{"formula": "ordered In0.4Ga0.6As0.6Sb0.4", "sg": "Cm, no. 8", "case": "(010) surface plane, slab thickness = 6.4 Å", "xc": "r2SCAN", "theoretical Eg^dir [eV]": 0.796}
{"formula": "La2AgSi", "sg": "P21/m, no. 11", "case": "(010) surface plane, slab thickness = 8.8 Å", "xc": "r2SCAN", "density of states N(E) averaged over approximately EF ± 0.2 eV [states/eV per atom]": 0.946}
{"formula": "Sr3Ga3Ge2NbO14", "sg": "P321, no. 150", "case": "substitutional Al impurity at the Ga site, on 1 of 6 sublattice sites", "xc": "HSE06", "substitution energy E_sub [eV]": -2.88}
{"formula": "Mg4NiRhCo2Sb4", "sg": "I222, no. 23", "xc": "HISS", "remark": "doubtful: it includes the strain energy of another functional's geometry", "E_mix (ref. Mg2RhCoSb2 and Mg2NiCoSb2, both Ibam) [meV per atom]": -23.43}
{"formula": "ordered Rb0.8K0.2I", "sg": "Immm, no. 71", "case": "neutral H at an interstitial site, 30-atom host supercell, chemical potentials taken from the elemental phases", "xc": "r²SCAN+D4", "remark": "doubtful: it includes the strain energy of another functional's geometry", "ΔEf [eV]": 2.08}
{"formula": "Ni4ZnO5", "sg": "Immm, no. 71", "case": "(001) surface plane, slab thickness = 21.9 Å", "xc": "PET-OMat-S (machine-learned potential)", "remark": "not the ground state", "surface energy γ [J m-2]": 1.95}
{"formula": "Cr2Ru", "sg": "Fd-3m, no. 227", "case": "neutral Cr vacancy, 24-atom simulation cell", "xc": "r2SCAN", "density of states N(E) averaged over approximately EF ± 0.4 eV [states/eV per atom]": 0.918}
{"formula": "ScAuZnIn", "sg": "F-43m, no. 216", "case": "(110) surface plane, slab thickness = 4.7 Å", "xc": "r²SCAN+SOC", "work function φ [eV]": 4.21}
{"formula": "ordered Ta0.5Nb0.5Ru", "sg": "P4/mmm, no. 123", "xc": "MACE-MPA-0 (machine-learned potential)", "atomic volume [Å^3/atom]": 16.0}
{"formula": "MgTiNi", "sg": "P4/nmm, no. 129", "xc": "r2SCAN", "formation enthalpy [eV per atom]": -0.24}
{"formula": "NaMn3O6", "sg": "C2/m, no. 12", "case": "(010) surface plane, slab thickness = 8.4 Å", "xc": "r²SCAN+rVV10", "CBM depth below vacuum [eV]": 4.17}
{"formula": "Y3Pd2", "sg": "P4/mbm, no. 127", "case": "(100) surface plane, slab thickness = 11.5 Å", "xc": "r²SCAN+D3(BJ)", "work function φ [eV]": 3.33}
{"formula": "Sr2SbSnAs", "sg": "P-1, no. 2", "case": "neutral Sb vacancy, 30-atom host supercell, chemical potentials taken from the elemental phases", "xc": "BEEF-vdW", "remark": "doubtful: it includes the strain energy of another functional's geometry", "ΔEf [eV]": 1.28}
{"formula": "CaY2Cu", "sg": "P4/mmm, no. 123", "case": "substitutional Li impurity at the Cu site, on 1 of 8 sublattice sites", "xc": "r²SCAN+SOC", "density of states N(E) averaged over approximately EF ± 0.4 eV [states/eV per atom]": 1.057}
{"formula": "YCu2O4", "sg": "I41/a, no. 88", "xc": "HSE06", "magnetization M [μ_B/atom]": 0.14}
{"formula": "YAuOSe", "sg": "Cmme, no. 67", "case": "substitutional H impurity at the O site, on 1 of 8 sublattice sites", "xc": "optB88-vdW", "remark": "doubtful: it includes the strain energy of another functional's geometry", "substitution energy E_sub [eV]": 4.99}
{"formula": "Y2GeAs", "sg": "Cmcm, no. 63", "case": "(001) surface plane, slab thickness = 7.9 Å", "xc": "PBEsol", "surface energy γ [J m-2]": 1.33}
{"formula": "CuGeAsS", "sg": "R3m, no. 160", "case": "(11-20) surface plane, slab thickness = 3.8 Å", "xc": "HSE12s", "theoretical bandgap energy [eV]": 1.80}
{"formula": "Y3PSb2", "sg": "I4/mmm, no. 139", "xc": "PBEsol", "density of states N(E) averaged over approximately EF ± 0.2 eV [states/eV per atom]": 0.143, "arithmetic mean of the Voigt and Reuss shear moduli [GPa]": 42.49, "VRH-averaged elastic modulus E [GPa]": 106.3, "C11 [GPa]": 123.4, "C12 [GPa]": 67.01, "C13 [GPa]": 20.92}
{"formula": "RhNi3Al4", "sg": "P4/mmm, no. 123", "case": "(110) surface plane, slab thickness = 10.2 Å", "xc": "r2SCAN", "density of states N(E) averaged over approximately EF ± 0.2 eV [states/eV per atom]": 0.491}
{"formula": "HfZrTi6N8", "sg": "Fmmm", "xc": "r2SCAN", "theoretical bandgap energy [eV]": 0.00}
{"formula": "YFe4Sn6", "case": "(001)-oriented film, approximately 9 Å thick, indexed in the ordered unit cell, with Si on the outermost Sn sites", "xc": "HISS", "magnetization M [μ_B/atom]": 0.91}
{"formula": "CoCuSn2", "sg": "P-6m2, no. 187", "case": "(11-20) surface plane, slab thickness = 4.0 Å", "xc": "PBEsol", "density of states N(E) averaged over approximately EF ± 0.2 eV [states/eV per atom]": 0.632}
{"formula": "Rh2CoSb", "sg": "I4/mmm, no. 139", "case": "(100) surface plane, slab thickness = 5.9 Å", "xc": "PBEsol", "surface energy γ [J m-2]": 1.91}
{"formula": "clinopyroxene CoGeO3", "case": "(001) surface plane, slab thickness = 7.4 Å", "xc": "HSE06", "magnetization M [μ_B/atom]": 0.60}
{"formula": "Ta2RuSi2", "sg": "C2/m, no. 12", "case": "substitutional W impurity at the Ta site (10-fold site), on 1 of 12 sublattice sites", "xc": "r2SCAN", "density of states N(E) averaged over approximately EF ± 0.4 eV [states/eV per atom]": 0.424}
{"formula": "hexagonal MgB2", "xc": "MS-B86bl", "density of states N(E) averaged over approximately EF ± 0.4 eV [states/eV per atom]": 0.202}
{"formula": "LaOsGe3", "sg": "I4mm, no. 107", "xc": "r2SCAN", "atomic volume [Å^3/atom]": 20.2}
{"formula": "LiO", "sg": "Pnma, no. 62", "case": "(001) surface plane, slab thickness = 6.2 Å", "xc": "HSE06", "surface energy γ [J m-2]": 0.90}
{"formula": "Co4ZnGa3", "sg": "R-3m", "case": "(11-20) surface, 8.0 Å film", "xc": "PBEsol", "average distance from each atom to its closest neighbor [Å]": 2.415, "slab thickness between the outermost nuclei [Å]": 6.377, "shortest interatomic distance [Å]": 2.379}
{"formula": "Ba6PtAu2Zn", "sg": "R3", "case": "neutral Zn-on-Au antisite (next to 1 Zn), 30-atom cell, from the pure elements", "xc": "r2SCAN", "ΔEf [eV]": 1.41}
{"formula": "Mn6N", "sg": "C2/m, no. 12", "case": "neutral native N interstitial, 28-atom simulation cell", "xc": "r2SCAN", "greatest distance moved by any host atom [Å]": 0.132}